First-principles data

Task: estimate the DFT (r2SCAN) result for Mn3CrPN5 (space group P21, No. 4).
Answer: ΔEf -0.63 eV per atom

Q: What does r²SCAN+rVV10 give for Fe5Cl14 (space group P-1, No. 2)?
A: The magnetic moment is 0.00 Bohr magnetons per atom.

Task: estimate the r²SCAN+U+rVV10 result for MnMoCl6 (space group R-3).
Answer: calculated smallest valence-to-conduction band separation at the same k-point 1.03 eV

Q: What does DFT-PBE give for La6Y3Ni (space group Cmcm)?
A: The atomic volume is 32.9 Å³ per atom.

Q: What does hybrid DFT (HSE06) give for Zn3Hf4O9F4 (space group R3, No. 146)?
A: The magnetic moment is 0.00 Bohr magnetons per atom.

Q: What does DFT (r2SCAN) give for CaO2 (calcium peroxide) (space group C2/c, No. 15)?
A: The r2SCAN high-frequency relative permittivity is 3.19.

Task: estimate the r²SCAN+rVV10 result for CsRb2TaTe5 (space group P1).
Answer: magnetic moment 0.00 Bohr magnetons per atom

Q: What does r²SCAN+U give for Ac2NiCoO6 (space group P4/mmm, No. 123)?
A: The atomic volume is 12.0 Å³ per atom.

Task: estimate the hybrid DFT (HSE06) result for Na2AgCd2O2F3 (space group P4/nmm, No. 129).
Answer: calculated band gap 1.36 eV

Task: estimate the DFT (r2SCAN) result for CuCl2 (copper(II) chloride) (space group Pbca, No. 61).
Answer: ρ 3.34 g/cm3, formation energy with respect to competing phases 32 meV atom⁻¹ and E_coh 2.89 eV per atom
Experiment gives CuCl2 (C2/m) a density of 3.39 g/cm³ (293 to 298 K) and a cohesive energy of 192.4 kcal/mol (298 K).

Q: What does HSE06 with spin-orbit coupling give for Cs2ZnBr4 (cesium tetrabromozincate) (space group Pnma, No. 62)?
A: The HSE06 direct–fundamental gap difference including SOC is 0.00 eV and the HSE06 band gap reduction due to spin-orbit coupling is 0.12 eV.

Task: estimate the DFT (r2SCAN) result for KAu3Sn2 (space group C2/c, No. 15).
Answer: magnetic moment 0.00 Bohr magnetons per atom

Q: What does r²SCAN+U give for ZnFe2CrO6 (space group R3)?
A: The ρ is 5.40 g/cm3 and the formation energy with respect to competing phases is 66 meV atom⁻¹.

Q: What does r²SCAN+U give for CoMnF6 (space group C2/c, No. 15)?
A: The maximum on-site magnetic moment is 3.24 μ_B, the magnetization is 0.00 T and the energetic preference for ferromagnetism over the lowest-lying alternative ordering is -73 meV per magnetic atom.

Q: What does r²SCAN+D4 give for Si4H9Cl5 (space group P1)?
A: The ρ is 1.44 g/cm3.

Q: What does DFT (r2SCAN) give for K3Y(BO3)2 (space group Pnnm, No. 58)?
A: The atomic volume is 14.7 Å³ per atom.